orthorhombic CaCu3Zn2 (Cmmm) | DFT (PBE) | maximum distance from Cu to its first-shell neighbors 2.586 Å
orthorhombic PtAgCuAl (Pmmm), uniaxial [001] strain of +1.2% | DFT (PBE) | maximum distance from Cu to its first-shell neighbors 2.873 Å | ⟨ε⊥⟩ -0.367 %
orthorhombic Ni3AgCu2Bi2 (Pmm2), uniaxial [010] strain of -1.6% | DFT (PBE) | maximum distance from Cu to its first-shell neighbors 2.933 Å | ⟨ε⊥⟩ 0.718 %
monoclinic CuAl3 (C2/m), uniaxial [100] strain of +1.2% | DFT (PBEsol) | maximum distance from Cu to its first-shell neighbors 2.831 Å | ⟨ε⊥⟩ -0.475 %